r2SCAN+rVV10 run on lithium promethium antimonide (LiPmSb2) (P4/nmm, tetragonal) finished: elongation of the equilibrium crystal habit = 1, Wulff shape flatness = 1.01, largest {hkl} Wulff area fraction = 30 %, ⟨γ⟩_Wulff = 0.92 J/m2, formation energy ΔE_f for a 5 nm crystallite = -0.820 eV atom⁻¹, Wulff shape sphericity Ψ = 0.96
r2SCAN run on niobium boride (Nb2B3) (Cmcm, orthorhombic) finished: elongation of the equilibrium crystal habit = 1.02, Wulff shape flatness = 1.03, ⟨γ⟩_Wulff = 2.66 J/m2, formation energy ΔE_f for a 5 nm crystallite = -0.599 eV atom⁻¹, Wulff shape sphericity Ψ = 0.92
r2SCAN run on CaCd2O3 (P-3m1) finished: elongation of the equilibrium crystal habit = 1, Wulff shape flatness = 1.02, largest {hkl} Wulff area fraction = 100 %, ⟨γ⟩_Wulff = 0.75 J/m2, formation energy ΔE_f for a 5 nm crystallite = -1.832 eV atom⁻¹, Wulff shape sphericity Ψ = 0.81
r2SCAN run on titanium tantalum nitride (TiTaN) (P3m1, trigonal) finished: elongation of the equilibrium crystal habit = 1.12, Wulff shape flatness = 1, largest {hkl} Wulff area fraction = 76.8 %, ⟨γ⟩_Wulff = 2.40 J/m2, formation energy ΔE_f for a 5 nm crystallite = -1.004 eV atom⁻¹, Wulff shape sphericity Ψ = 0.88
r2SCAN run on scandium nickel carbide (ScNiC2) (P4/nmm, tetragonal) finished: elongation of the equilibrium crystal habit = 1.27, Wulff shape flatness = 1, ⟨γ⟩_Wulff = 1.42 J/m2, formation energy ΔE_f for a 5 nm crystallite = -0.245 eV atom⁻¹
r2SCAN+D4 run on Zr3Te2 (I4/mmm) finished: elongation of the equilibrium crystal habit = 1, Wulff shape flatness = 5.97, largest {hkl} Wulff area fraction = 74 %, ⟨γ⟩_Wulff = 0.38 J/m2, formation energy ΔE_f for a 5 nm crystallite = -0.722 eV atom⁻¹, Wulff shape sphericity Ψ = 0.58
r2SCAN+rVV10 run on bismuth tungsten oxide (Bi6WO12) (R-3, rhombohedral) finished: elongation of the equilibrium crystal habit = 1.42, Wulff shape flatness = 1, largest {hkl} Wulff area fraction = 33 %, ⟨γ⟩_Wulff = 0.53 J/m2, formation energy ΔE_f for a 5 nm crystallite = -1.528 eV atom⁻¹, Wulff shape sphericity Ψ = 0.92
r2SCAN+U run on barium tin oxide (Ba2Sn3O8) (C2/m, monoclinic) finished: elongation of the equilibrium crystal habit = 1.164, Wulff shape flatness = 1.33, largest {hkl} Wulff area fraction = 33 %, ⟨γ⟩_Wulff = 0.79 J/m2, formation energy ΔE_f for a 5 nm crystallite = -2.265 eV atom⁻¹, Wulff shape sphericity Ψ = 0.91
r2SCAN+rVV10 run on terbium aluminum tin oxide (TbAlSn2O7) (P21/c, monoclinic) finished: elongation of the equilibrium crystal habit = 1.03, Wulff shape flatness = 1.14, largest {hkl} Wulff area fraction = 17 %, ⟨γ⟩_Wulff = 1.40 J/m2, formation energy ΔE_f for a 5 nm crystallite = -2.465 eV atom⁻¹, Wulff shape sphericity Ψ = 0.93
r2SCAN run on zirconium titanium carbide (Zr3TiC4) (R-3m, rhombohedral) finished: elongation of the equilibrium crystal habit = 1, Wulff shape flatness = 1, largest {hkl} Wulff area fraction = 100 %, ⟨γ⟩_Wulff = 1.669 J/m2, formation energy ΔE_f for a 5 nm crystallite = -0.759 eV atom⁻¹, Wulff shape sphericity Ψ = 0.81
r2SCAN run on yttrium hafnium nitride (YHf2N3) (P-3m1, trigonal) finished: elongation of the equilibrium crystal habit = 1, Wulff shape flatness = 1.011, largest {hkl} Wulff area fraction = 94 %, ⟨γ⟩_Wulff = 1.56 J/m2, formation energy ΔE_f for a 5 nm crystallite = -1.766 eV atom⁻¹, Wulff shape sphericity Ψ = 0.82
r2SCAN run on magnesium zirconium nitride (MgZrN2) (I41/amd, tetragonal) finished: elongation of the equilibrium crystal habit = 1, Wulff shape flatness = 1.01, largest {hkl} Wulff area fraction = 42 %, ⟨γ⟩_Wulff = 1.352 J/m2, formation energy ΔE_f for a 5 nm crystallite = -1.473 eV atom⁻¹, Wulff shape sphericity Ψ = 0.85
r2SCAN+U run on strontium copper oxide (Sr5Cu2O8) (I4/mmm, tetragonal) finished: elongation of the equilibrium crystal habit = 1, Wulff shape flatness = 1.28, largest {hkl} Wulff area fraction = 54 %, ⟨γ⟩_Wulff = 0.98 J/m2, formation energy ΔE_f for a 5 nm crystallite = -2.188 eV atom⁻¹, Wulff shape sphericity Ψ = 0.93
r2SCAN run on VW4Mo4 (Fmmm) finished: elongation of the equilibrium crystal habit = 1.02, Wulff shape flatness = 1.03, ⟨γ⟩_Wulff = 3.373 J/m2, formation energy ΔE_f for a 5 nm crystallite = 0.356 eV atom⁻¹, Wulff shape sphericity Ψ = 0.96
r2SCAN run on SmCuIn intermetallic (P-62m, hexagonal) finished: elongation of the equilibrium crystal habit = 1, Wulff shape flatness = 1.045, largest {hkl} Wulff area fraction = 51 %, ⟨γ⟩_Wulff = 1.18 J/m2, formation energy ΔE_f for a 5 nm crystallite = -0.288 eV atom⁻¹, Wulff shape sphericity Ψ = 0.96
r2SCAN+rVV10 run on dipotassium disulfide (K2S2) (P-62m, hexagonal) (remark: with most of the surface rearranged) finished: elongation of the equilibrium crystal habit = 1.06, Wulff shape flatness = 1, largest {hkl} Wulff area fraction = 48 %, ⟨γ⟩_Wulff = 0.35 J/m2, formation energy ΔE_f for a 5 nm crystallite = -1.035 eV atom⁻¹, Wulff shape sphericity Ψ = 0.94
r2SCAN run on scandium hafnium silicide (Sc5Hf5Si6) (Amm2, orthorhombic) finished: elongation of the equilibrium crystal habit = 1.03, Wulff shape flatness = 1.08, ⟨γ⟩_Wulff = 1.78 J/m2, formation energy ΔE_f for a 5 nm crystallite = -0.497 eV atom⁻¹, Wulff shape sphericity Ψ = 0.95
r2SCAN run on barium indium oxide (BaIn2O4) (P21/c, monoclinic) finished: elongation of the equilibrium crystal habit = 1.15, Wulff shape flatness = 1.06, largest {hkl} Wulff area fraction = 28 %, ⟨γ⟩_Wulff = 1.029 J/m2, formation energy ΔE_f for a 5 nm crystallite = -2.027 eV atom⁻¹, Wulff shape sphericity Ψ = 0.93
r2SCAN+rVV10 run on La4As3S (Cmmm) finished: elongation of the equilibrium crystal habit = 1.02, Wulff shape flatness = 1.003, ⟨γ⟩_Wulff = 0.78 J/m2, formation energy ΔE_f for a 5 nm crystallite = -1.816 eV atom⁻¹, Wulff shape sphericity Ψ = 0.81
r2SCAN+rVV10 run on La3Cu11 intermetallic (Immm, orthorhombic) finished: elongation of the equilibrium crystal habit = 1.07, Wulff shape flatness = 1.002, largest {hkl} Wulff area fraction = 40 %, ⟨γ⟩_Wulff = 1.37 J/m2, formation energy ΔE_f for a 5 nm crystallite = 0.057 eV atom⁻¹, Wulff shape sphericity Ψ = 0.96
r2SCAN run on hafnium copper germanide (Hf3Cu2Ge3) (Cmcm, orthorhombic) finished: elongation of the equilibrium crystal habit = 1.01, Wulff shape flatness = 1.08, largest {hkl} Wulff area fraction = 33.1 %, ⟨γ⟩_Wulff = 1.61 J/m2, formation energy ΔE_f for a 5 nm crystallite = -0.347 eV atom⁻¹, Wulff shape sphericity Ψ = 0.93
r2SCAN+rVV10 run on Al2SbAs (I-42d, tetragonal) finished: elongation of the equilibrium crystal habit = 1.02, Wulff shape flatness = 1, largest {hkl} Wulff area fraction = 59 %, ⟨γ⟩_Wulff = 0.87 J/m2, formation energy ΔE_f for a 5 nm crystallite = -0.225 eV atom⁻¹, Wulff shape sphericity Ψ = 0.93
r2SCAN run on zirconium niobium carbide (Zr2NbC3) (Pnma, orthorhombic) finished: elongation of the equilibrium crystal habit = 1, Wulff shape flatness = 1, largest {hkl} Wulff area fraction = 67 %, ⟨γ⟩_Wulff = 1.56 J/m2, formation energy ΔE_f for a 5 nm crystallite = -0.707 eV atom⁻¹, Wulff shape sphericity Ψ = 0.81
r2SCAN run on Zr2NiGa3 intermetallic (Cm, monoclinic) finished: elongation of the equilibrium crystal habit = 1.01, Wulff shape flatness = 1.091, largest {hkl} Wulff area fraction = 25 %, ⟨γ⟩_Wulff = 1.68 J/m2, formation energy ΔE_f for a 5 nm crystallite = -0.433 eV atom⁻¹, Wulff shape sphericity Ψ = 0.95
r2SCAN run on Zr3O (P6322) finished: elongation of the equilibrium crystal habit = 1.06, Wulff shape flatness = 1, ⟨γ⟩_Wulff = 1.82 J/m2, formation energy ΔE_f for a 5 nm crystallite = -1.256 eV atom⁻¹, Wulff shape sphericity Ψ = 0.95, {0001} Wulff area fraction = 9.3 %
r2SCAN run on dysprosium yttrium selenide (Dy3Y2Se7) (C2/m, monoclinic) finished: elongation of the equilibrium crystal habit = 1.02, Wulff shape flatness = 1.119, largest {hkl} Wulff area fraction = 55 %, ⟨γ⟩_Wulff = 0.57 J/m2, formation energy ΔE_f for a 5 nm crystallite = -2.040 eV atom⁻¹, Wulff shape sphericity Ψ = 0.85
r2SCAN run on barium ruthenium oxide (Ba3Ru2O9) (R-3c, rhombohedral) finished: elongation of the equilibrium crystal habit = 1, Wulff shape flatness = 1.638, largest {hkl} Wulff area fraction = 84 %, ⟨γ⟩_Wulff = 0.43 J/m2, formation energy ΔE_f for a 5 nm crystallite = -1.981 eV atom⁻¹, Wulff shape sphericity Ψ = 0.83
r2SCAN run on Na3BN2 (P21/c) finished: elongation of the equilibrium crystal habit = 1.12, Wulff shape flatness = 1.1, largest {hkl} Wulff area fraction = 31 %, ⟨γ⟩_Wulff = 0.61 J/m2, formation energy ΔE_f for a 5 nm crystallite = -0.597 eV atom⁻¹, Wulff shape sphericity Ψ = 0.922
r2SCAN+rVV10 run on cadmium zinc telluride (Cd3ZnTe4) (I-42m, tetragonal) finished: elongation of the equilibrium crystal habit = 1, Wulff shape flatness = 1.01, largest {hkl} Wulff area fraction = 65 %, ⟨γ⟩_Wulff = 0.39 J/m2, formation energy ΔE_f for a 5 nm crystallite = -0.412 eV atom⁻¹, Wulff shape sphericity Ψ = 0.91
r2SCAN run on β-tantalum heminitride finished: elongation of the equilibrium crystal habit = 1.05, Wulff shape flatness = 1, largest {hkl} Wulff area fraction = 55 %, ⟨γ⟩_Wulff = 2.65 J/m2, formation energy ΔE_f for a 5 nm crystallite = -0.752 eV atom⁻¹, Wulff shape sphericity Ψ = 0.93
r2SCAN+rVV10 run on lanthanum iridium telluride (La6Ir3Te) (P21/m, monoclinic) finished: elongation of the equilibrium crystal habit = 1.19, Wulff shape flatness = 1.26, largest {hkl} Wulff area fraction = 22 %, ⟨γ⟩_Wulff = 0.86 J/m2, formation energy ΔE_f for a 5 nm crystallite = -0.708 eV atom⁻¹, Wulff shape sphericity Ψ = 0.90
r2SCAN+rVV10 run on Mg2TeSe (I-42d, tetragonal) finished: elongation of the equilibrium crystal habit = 1, Wulff shape flatness = 1, largest {hkl} Wulff area fraction = 64 %, ⟨γ⟩_Wulff = 0.542 J/m2, formation energy ΔE_f for a 5 nm crystallite = -1.098 eV atom⁻¹, Wulff shape sphericity Ψ = 0.91